DFT results

When the decomposition of chemisorbed or physisorbed AlI$_{2}$ to surface-bound AlI and I on Al/Co-terminated CoAl(110) is calculated with harmonic transition-state theory on r²SCAN+rVV10//rev-vdW-DF2 (remark: the same calculation in rev-vdW-DF2 missed its lab check on barriers; a bond is so stretched that an adsorbate may be little more than its pieces; the slab's lower magnetic state isn't used), the log10(k$_{f}$/s⁻¹) at 200 °C is 10.7, the log10(k$_{f}$/s⁻¹) at 300 °C is 11.1 and the log10(k$_{f}$/s⁻¹) at 400 °C is 11.3.

When the reaction H2* → 2 H* on Si-terminated C54-TiSi2(111) precovered with 8.8 Si per nm² (slab area 1.36 × 10⁻¹⁴ cm² per cell) is calculated with harmonic transition-state theory on r²SCAN+rVV10//rev-vdW-DF2 (remark: the same calculation in rev-vdW-DF2 missed its lab check on clean surfaces' barriers; DFT didn't follow the whole path), the log10(k$_{f}$/s⁻¹) at 200 °C is 1.3, the log10(k$_{f}$/s⁻¹) at 300 °C is 2.7, the log10(k$_{f}$/s⁻¹) at 400 °C is 3.8, the log10 of the reverse rate constant in s⁻¹ at 300 °C, per site at unit coverages is 1.0 and the log10 of the reaction probability per gas-surface collision at 300 °C is -8.7.

We ran harmonic transition-state theory on r²SCAN+rVV10//rev-vdW-DF2 on MoO$_{2}$F* → MoOF* + O* on Mo(321) (remark: the same calculation in rev-vdW-DF2 missed its lab check on barriers) and found that its log10(k$_{f}$/s⁻¹) at 200 °C is 6.1, its log10(k$_{f}$/s⁻¹) at 300 °C is 7.4, its log10(k$_{f}$/s⁻¹) at 400 °C is 8.3 and its log10 of the reverse rate constant in s⁻¹ at 300 °C, per site at unit coverages is 3.5.

We ran harmonic transition-state theory on optB88-vdW//rev-vdW-DF2 on the step RhCl(CO)$_{2}$* + B* → Rh(CO)$_{2}$* + BCl* on Rh(111) with a preadsorbed B coverage of 23.8 nm⁻² (slab area 1.01 × 10⁻¹⁴ cm² per cell) (remark: the same calculation in rev-vdW-DF2 missed its lab check on clean surfaces' barriers; the surface itself rearranges; an adsorbed state may be short-lived; it may split as it lands; the layer has a lower arrangement that the search missed; the barrier may be too high, as the path starts above the reactants' lowest state; the layer rearranges into a lower form than its reference; may be too fast, as any rise to the separated fragments isn't counted) and found that its 200 °C forward rate constant per site at unit coverages, log10(k/s⁻¹) is -6.8, its 300 °C forward rate constant per site at unit coverages, log10(k/s⁻¹) is -3.3 and its 400 °C forward rate constant per site at unit coverages, log10(k/s⁻¹) is -0.9.

When the reaction SiCl3CH3* → SiCl2CH3* + Cl* on Ru(0001) is calculated with harmonic transition-state theory on RPBE//rev-vdW-DF2 (remark: the reactant is unbound in this method, so this means little), the log10(k$_{f}$/s⁻¹) at 200 °C is 6.6, the log10(k$_{f}$/s⁻¹) at 300 °C is 7.7 and the log10(k$_{f}$/s⁻¹) at 400 °C is 8.4.

When the elementary step C$_{2}$H$_{4}$* → CH$_{2}$CH* + H* on Si-terminated MoSi$_{2}$(10$\bar{1}$1) (hexagonal phase) is calculated with harmonic transition-state theory on r²SCAN+rVV10//rev-vdW-DF2 (remark: the same calculation in rev-vdW-DF2 missed its lab check on barriers), the log10(k$_{f}$/s⁻¹) at 200 °C is 5.3, the log10(k$_{f}$/s⁻¹) at 300 °C is 6.6, the log10(k$_{f}$/s⁻¹) at 400 °C is 7.5, the log10 of the reverse rate constant in s⁻¹ at 300 °C, per site at unit coverages is 7.0 and the log10 of the reaction probability per gas-surface collision at 300 °C is 0.0.

When the reaction Sc(cyclo[CCHCHCHCH])* → Sc* + cyclo[CCHCHCHCH]* on Al/Sc-terminated Al3Sc(111) precovered with 13.8 Al per nm² (slab area 1.16 × 10⁻¹⁴ cm² per cell) is calculated with harmonic transition-state theory on r²SCAN+rVV10//rev-vdW-DF2 (remark: the same calculation in rev-vdW-DF2 missed its lab check on clean surfaces' barriers; the surface itself rearranges; DFT didn't follow the whole path), the log10(k$_{f}$/s⁻¹) at 200 °C is -13.3, the log10(k$_{f}$/s⁻¹) at 300 °C is -8.7 and the log10(k$_{f}$/s⁻¹) at 400 °C is -5.5.

When dissociation of adsorbed AlClI into adsorbed AlCl and an adsorbed I atom on Al-terminated γ-TiAl(110) is calculated with harmonic transition-state theory on RPBE//rev-vdW-DF2, the log10(k$_{f}$/s⁻¹) at 200 °C is 10.3, the log10(k$_{f}$/s⁻¹) at 300 °C is 10.7, the log10(k$_{f}$/s⁻¹) at 400 °C is 11.0 and the log10 of the reverse rate constant in s⁻¹ at 300 °C, per site at unit coverages is 11.2.